First-principles data

Within DFT-r2SCAN, Ar migration by the interstitial mechanism in Ti5Si3 (space group P63/mcm) (at the highest saddle for diffusion along [001], Ar next to 3 Ti) is found to have a lower local-mode energy ħω_⊥ of argon transverse to the path (frozen host) of 41 meV and a ħω of Ar (stiffer of two modes perpendicular to the path, fixed host) of 42 meV.
Within DFT-r2SCAN, Ar bound to the Al vacancy in IrAl (space group Pm-3m, #221) (Ar next to 8 Ir and 6 Al) (remark: the real crystal is probably full of vacancies, unlike this ideal one) is found to have a ħω_min of the three Ar normal modes (frozen host) of 35 meV, an Ar LVM energy (middle of 3 modes, fixed host) of 35 meV and a vibrational quantum hν of Ar in a rigid host (stiffest of three modes) of 35 meV.